Relaxed structures from a DFT study of the reaction NH2* → NH* + H* (ligand's decomposition on a metal; following NH3 → NH2* + H) on bare Pt(111)

They can include metastable forms and reference structures, such as a clean host or a free molecule. Learned potentials proposed many of the starting structures, and made any amorphous part.

A slab (H2NPt64), relaxed in r2SCAN+rVV10 with the first 32 atoms held:
67
Lattice="11.1024 0 0 -5.5512 9.615 0 0 0 22.5" pbc="T T F"
Pt 0 1.602 6
Pt 2.776 1.602 6
Pt 5.551 1.602 6
Pt 8.327 1.602 6
Pt -1.388 4.006 6
Pt 1.388 4.006 6
Pt 4.163 4.006 6
Pt 6.939 4.006 6
Pt -2.776 6.41 6
Pt 0 6.41 6
Pt 2.776 6.41 6
Pt 5.551 6.41 6
Pt -4.163 8.814 6
Pt -1.388 8.814 6
Pt 1.388 8.814 6
Pt 4.163 8.814 6
Pt 1.388 0.801 8.266
Pt 4.163 0.801 8.266
Pt 6.939 0.801 8.266
Pt 9.715 0.801 8.266
Pt 0 3.205 8.266
Pt 2.776 3.205 8.266
Pt 5.551 3.205 8.266
Pt 8.327 3.205 8.266
Pt -1.388 5.609 8.266
Pt 1.388 5.609 8.266
Pt 4.163 5.609 8.266
Pt 6.939 5.609 8.266
Pt -2.776 8.012 8.266
Pt 0 8.012 8.266
Pt 2.776 8.012 8.266
Pt 5.551 8.012 8.266
Pt 5.557 0.005 10.5
Pt 1.369 2.393 10.508
Pt 4.148 2.383 10.496
Pt 9.697 2.392 10.509
Pt -0.017 4.804 10.504
Pt 2.75 4.805 10.496
Pt 5.538 4.8 10.521
Pt 8.31 4.796 10.519
Pt -1.384 7.213 10.475
Pt 1.395 7.214 10.501
Pt 6.921 7.202 10.519
Pt -2.786 9.602 10.505
Pt 2.769 9.611 10.509
Pt 5.533 9.605 10.509
Pt 6.923 2.448 10.589
Pt 4.194 7.175 10.589
Pt 4.042 3.936 12.738
Pt -2.726 6.44 12.713
Pt 5.489 1.541 12.805
Pt -0.045 1.577 12.798
Pt 2.718 1.566 12.796
Pt 8.294 1.568 12.807
Pt -1.417 3.983 12.784
Pt 1.327 3.975 12.796
Pt -0.022 6.395 12.788
Pt 2.692 6.387 12.805
Pt -4.198 8.801 12.784
Pt -1.412 8.802 12.788
Pt 1.356 8.795 12.802
Pt 4.117 8.802 12.807
Pt 6.865 3.934 12.902
Pt 5.453 6.382 12.903
N 6.269 5.221 14.397
H 7.013 5.65 14.938
H 5.57 4.818 15.014

A slab (H2NPt64), relaxed in r2SCAN+rVV10 with the first 32 atoms held:
67
Lattice="11.1024 0 0 -5.5512 9.615 0 0 0 22.5" pbc="T T F"
Pt 0 1.603 6
Pt 2.776 1.603 6
Pt 5.551 1.603 6
Pt 8.327 1.603 6
Pt -1.388 4.006 6
Pt 1.388 4.006 6
Pt 4.163 4.006 6
Pt 6.939 4.006 6
Pt -2.776 6.41 6
Pt 0 6.41 6
Pt 2.776 6.41 6
Pt 5.551 6.41 6
Pt -4.163 8.814 6
Pt -1.388 8.814 6
Pt 1.388 8.814 6
Pt 4.163 8.814 6
Pt 1.388 0.801 8.266
Pt 4.163 0.801 8.266
Pt 6.939 0.801 8.266
Pt 9.715 0.801 8.266
Pt 0 3.205 8.266
Pt 2.776 3.205 8.266
Pt 5.551 3.205 8.266
Pt 8.327 3.205 8.266
Pt -1.388 5.609 8.266
Pt 1.388 5.609 8.266
Pt 4.163 5.609 8.266
Pt 6.939 5.609 8.266
Pt -2.776 8.012 8.266
Pt 0 8.012 8.266
Pt 2.776 8.012 8.266
Pt 5.551 8.012 8.266
Pt 0 0.023 10.508
Pt 2.781 0.018 10.505
Pt 8.321 0.018 10.505
Pt -1.387 2.427 10.51
Pt 1.387 2.427 10.51
Pt 4.162 2.426 10.519
Pt 6.94 2.426 10.519
Pt 0 4.817 10.51
Pt 5.551 4.825 10.522
Pt -4.153 7.237 10.497
Pt -1.389 7.205 10.501
Pt 1.388 7.205 10.501
Pt 4.153 7.237 10.497
Pt 0 9.612 10.476
Pt 2.823 4.801 10.59
Pt 8.28 4.801 10.59
Pt 5.551 1.549 12.714
Pt 5.551 6.554 12.739
Pt 2.77 1.644 12.784
Pt 8.332 1.643 12.784
Pt 0 1.659 12.799
Pt -1.375 4.056 12.808
Pt 1.375 4.057 12.808
Pt -2.753 6.498 12.806
Pt 0 6.451 12.803
Pt 2.754 6.499 12.806
Pt -1.39 8.845 12.788
Pt 1.39 8.845 12.788
Pt -4.161 8.886 12.797
Pt 4.16 8.886 12.797
Pt 4.138 4.11 12.904
Pt 6.964 4.11 12.904
N 5.551 3.984 14.399
H 5.551 3.125 14.939
H 5.551 4.79 15.016

A slab (H2NPt64), relaxed in r2SCAN+rVV10 with the first 32 atoms held:
67
Lattice="11.1024 0 0 -5.5512 9.615 0 0 0 22.5" pbc="T T F"
Pt 0 1.603 6
Pt 2.776 1.603 6
Pt 5.551 1.603 6
Pt 8.327 1.603 6
Pt -1.388 4.006 6
Pt 1.388 4.006 6
Pt 4.163 4.006 6
Pt 6.939 4.006 6
Pt -2.776 6.41 6
Pt 0 6.41 6
Pt 2.776 6.41 6
Pt 5.551 6.41 6
Pt -4.163 8.814 6
Pt -1.388 8.814 6
Pt 1.388 8.814 6
Pt 4.163 8.814 6
Pt 1.388 0.801 8.266
Pt 4.163 0.801 8.266
Pt 6.939 0.801 8.266
Pt 9.715 0.801 8.266
Pt 0 3.205 8.266
Pt 2.776 3.205 8.266
Pt 5.551 3.205 8.266
Pt 8.327 3.205 8.266
Pt -1.388 5.609 8.266
Pt 1.388 5.609 8.266
Pt 4.163 5.609 8.266
Pt 6.939 5.609 8.266
Pt -2.776 8.012 8.266
Pt 0 8.012 8.266
Pt 2.776 8.012 8.266
Pt 5.551 8.012 8.266
Pt 2.776 -0.001 10.502
Pt 5.55 0.032 10.541
Pt 8.324 0.002 10.501
Pt 11.098 0.004 10.508
Pt -1.391 2.421 10.529
Pt 1.387 2.406 10.505
Pt 4.171 2.409 10.536
Pt 6.932 2.405 10.536
Pt -0.017 4.801 10.52
Pt 2.801 4.788 10.539
Pt 5.558 4.799 10.532
Pt -1.39 7.208 10.499
Pt 1.382 7.204 10.496
Pt 4.16 7.208 10.502
Pt 6.942 7.202 10.501
Pt 8.313 4.777 10.573
Pt 0 1.586 12.794
Pt 2.735 1.58 12.775
Pt 8.363 1.566 12.777
Pt 1.362 4.013 12.789
Pt -2.77 6.436 12.793
Pt -0.001 6.412 12.794
Pt 2.755 6.429 12.792
Pt 5.543 6.456 12.778
Pt -4.168 8.812 12.791
Pt -1.4 8.784 12.79
Pt 1.392 8.784 12.791
Pt 4.16 8.809 12.795
Pt 5.548 1.484 12.89
Pt -1.364 4.004 12.937
Pt 4.064 4.062 12.893
Pt 7.019 4.061 12.875
N 5.547 3.199 13.908
H -1.257 3.995 14.476
H 5.549 3.2 14.926

A slab (H2NPt64), relaxed in r2SCAN+rVV10 with the first 32 atoms held:
67
Lattice="11.1024 0 0 -5.5512 9.615 0 0 0 22.5" pbc="T T F"
Pt 0 1.603 6
Pt 2.776 1.603 6
Pt 5.551 1.603 6
Pt 8.327 1.603 6
Pt -1.388 4.006 6
Pt 1.388 4.006 6
Pt 4.163 4.006 6
Pt 6.939 4.006 6
Pt -2.776 6.41 6
Pt 0 6.41 6
Pt 2.776 6.41 6
Pt 5.551 6.41 6
Pt -4.163 8.814 6
Pt -1.388 8.814 6
Pt 1.388 8.814 6
Pt 4.163 8.814 6
Pt 1.388 0.801 8.266
Pt 4.163 0.801 8.266
Pt 6.939 0.801 8.266
Pt 9.715 0.801 8.266
Pt 0 3.205 8.266
Pt 2.776 3.205 8.266
Pt 5.551 3.205 8.266
Pt 8.327 3.205 8.266
Pt -1.388 5.609 8.266
Pt 1.388 5.609 8.266
Pt 4.163 5.609 8.266
Pt 6.939 5.609 8.266
Pt -2.776 8.012 8.266
Pt 0 8.012 8.266
Pt 2.776 8.012 8.266
Pt 5.551 8.012 8.266
Pt 5.551 0.034 10.54
Pt 1.391 2.407 10.502
Pt 4.174 2.413 10.534
Pt 6.928 2.413 10.534
Pt 9.712 2.407 10.502
Pt 0 4.81 10.496
Pt 2.806 4.791 10.544
Pt 8.296 4.79 10.544
Pt -1.392 7.21 10.496
Pt 1.392 7.21 10.496
Pt 4.176 7.198 10.528
Pt 6.926 7.199 10.528
Pt -5.551 9.614 10.51
Pt -2.776 9.611 10.501
Pt 2.776 9.611 10.501
Pt 5.551 4.814 10.557
Pt 0 1.603 12.791
Pt 2.736 1.586 12.775
Pt 8.365 1.586 12.775
Pt -1.36 4.013 12.79
Pt 1.36 4.013 12.791
Pt -2.748 6.435 12.792
Pt 0 6.409 12.794
Pt 2.748 6.434 12.791
Pt -4.157 8.822 12.79
Pt -1.396 8.788 12.792
Pt 1.395 8.788 12.792
Pt 4.156 8.822 12.79
Pt 5.551 1.482 12.888
Pt 4.066 4.059 12.89
Pt 7.036 4.059 12.891
Pt 5.551 6.464 12.912
N 5.551 3.194 13.902
H 5.55 6.528 14.454
H 5.551 3.199 14.921

A slab (H2NPt64), relaxed in r2SCAN+rVV10 with the first 32 atoms held:
67
Lattice="11.1024 0 0 -5.5512 9.615 0 0 0 22.5" pbc="T T F"
Pt 0 1.603 6
Pt 2.776 1.603 6
Pt 5.551 1.603 6
Pt 8.327 1.603 6
Pt -1.388 4.006 6
Pt 1.388 4.006 6
Pt 4.163 4.006 6
Pt 6.939 4.006 6
Pt -2.776 6.41 6
Pt 0 6.41 6
Pt 2.776 6.41 6
Pt 5.551 6.41 6
Pt -4.163 8.814 6
Pt -1.388 8.814 6
Pt 1.388 8.814 6
Pt 4.163 8.814 6
Pt 1.388 0.801 8.266
Pt 4.163 0.801 8.266
Pt 6.939 0.801 8.266
Pt 9.715 0.801 8.266
Pt 0 3.205 8.266
Pt 2.776 3.205 8.266
Pt 5.551 3.205 8.266
Pt 8.327 3.205 8.266
Pt -1.388 5.609 8.266
Pt 1.388 5.609 8.266
Pt 4.163 5.609 8.266
Pt 6.939 5.609 8.266
Pt -2.776 8.012 8.266
Pt 0 8.012 8.266
Pt 2.776 8.012 8.266
Pt 5.551 8.012 8.266
Pt -0.001 0.011 10.517
Pt 2.779 0.004 10.502
Pt 5.552 0.037 10.54
Pt 8.324 0.011 10.51
Pt -1.39 2.409 10.527
Pt 1.382 2.406 10.512
Pt 4.171 2.411 10.535
Pt 6.938 2.407 10.544
Pt -0.008 4.807 10.506
Pt 2.805 4.792 10.537
Pt 5.554 4.801 10.532
Pt -4.162 7.212 10.502
Pt -1.387 7.213 10.496
Pt 1.387 7.213 10.496
Pt 4.162 7.214 10.499
Pt 8.303 4.789 10.55
Pt 2.744 1.586 12.777
Pt 8.341 1.57 12.831
Pt 1.375 4.031 12.786
Pt -2.758 6.441 12.792
Pt 0.002 6.421 12.795
Pt 2.758 6.437 12.793
Pt 5.554 6.462 12.78
Pt -4.163 8.819 12.794
Pt -1.396 8.792 12.792
Pt 1.397 8.79 12.791
Pt 4.164 8.8 12.787
Pt 5.548 1.491 12.891
Pt 0.029 1.593 12.855
Pt -1.359 4.052 12.853
Pt 4.065 4.069 12.892
Pt 7.018 4.082 12.881
H -1.375 2.401 13.724
N 5.547 3.209 13.904
H 5.551 3.209 14.922

A slab (H2NPt64), relaxed in r2SCAN+rVV10 with the first 32 atoms held:
67
Lattice="11.1024 0 0 -5.5512 9.615 0 0 0 22.5" pbc="T T F"
Pt 0 1.602 6
Pt 2.776 1.602 6
Pt 5.551 1.602 6
Pt 8.327 1.602 6
Pt -1.388 4.006 6
Pt 1.388 4.006 6
Pt 4.163 4.006 6
Pt 6.939 4.006 6
Pt -2.776 6.41 6
Pt 0 6.41 6
Pt 2.776 6.41 6
Pt 5.551 6.41 6
Pt -4.163 8.814 6
Pt -1.388 8.814 6
Pt 1.388 8.814 6
Pt 4.163 8.814 6
Pt 1.388 0.801 8.266
Pt 4.163 0.801 8.266
Pt 6.939 0.801 8.266
Pt 9.715 0.801 8.266
Pt 0 3.205 8.266
Pt 2.776 3.205 8.266
Pt 5.551 3.205 8.266
Pt 8.327 3.205 8.266
Pt -1.388 5.609 8.266
Pt 1.388 5.609 8.266
Pt 4.163 5.609 8.266
Pt 6.939 5.609 8.266
Pt -2.776 8.012 8.266
Pt 0 8.012 8.266
Pt 2.776 8.012 8.266
Pt 5.551 8.012 8.266
Pt 2.776 -0.001 10.501
Pt 5.549 0.033 10.537
Pt 8.32 -0.001 10.502
Pt 1.39 2.406 10.499
Pt 4.171 2.415 10.54
Pt 6.927 2.409 10.535
Pt 9.708 2.406 10.503
Pt -0.003 4.808 10.496
Pt 5.547 4.802 10.546
Pt 8.293 4.792 10.54
Pt -1.389 7.211 10.494
Pt 1.395 7.205 10.505
Pt 4.16 7.202 10.521
Pt 6.927 7.201 10.513
Pt 5.55 9.613 10.506
Pt 2.805 4.793 10.557
Pt -0.005 1.602 12.791
Pt 2.735 1.582 12.778
Pt 8.359 1.584 12.779
Pt -1.368 4.012 12.793
Pt 1.338 3.998 12.786
Pt -2.756 6.433 12.79
Pt -0.008 6.408 12.794
Pt 2.716 6.451 12.841
Pt 5.577 6.471 12.828
Pt -4.161 8.822 12.791
Pt -1.403 8.786 12.791
Pt 1.388 8.791 12.792
Pt 4.163 8.84 12.787
Pt 5.553 1.473 12.89
Pt 4.059 4.013 12.916
Pt 7.041 4.057 12.888
H 4.166 5.794 13.724
N 5.583 3.17 13.915
H 5.595 3.174 14.933
